Simulation summary

Calculations on the (10-11) surface of kotulskite (PdTe) (P63/mmc) with LDA yield a vacuum work function of 4.86 eV.
Calculations on the (105) surface of BaAl2Ge2 (I4/mmm, no. 139) with r2SCAN yield a vacuum work function of 3.18 eV.
Calculations on the (100) surface of MoZnAl2 (I4/mmm, no. 139) with r2SCAN yield a vacuum work function of 4.38 eV.
Calculations on the (31-1) surface of Tl7S5 (C2/m, no. 12) with r2SCAN yield a vacuum work function of 4.43 eV.
With r2SCAN, we obtain for the (102) surface of Pd4S (P-421c) a vacuum work function of 4.98 eV.
With r2SCAN, we obtain for the (113) surface of V5GeSi2 (Fmmm) a vacuum work function of 4.51 eV.
With r2SCAN, we obtain for the (211) surface of Rh4Pt5 (I4/mmm, no. 139) a vacuum work function of 5.03 eV.
With r2SCAN+rVV10, we obtain for the (10-2) surface of SrBi2 (P21/m, no. 11) a vacuum work function of 3.41 eV.